Benchmark for vacancy-ordered double perovskite Rb2TiCl6

Lattice constant a
- calculated, DFT-PBE: 10.23 Å
- calculated, DFT-HSE06: 10.14 Å
- calculated, DFT-PBEsol: 9.889 Å
- calculated, DFT-r2SCAN: 9.98 Å
- expt.: 9.94 Å (K2PtCl6 type (J1_1))
- expt.: 9.92 Å (K2PtCl6 type)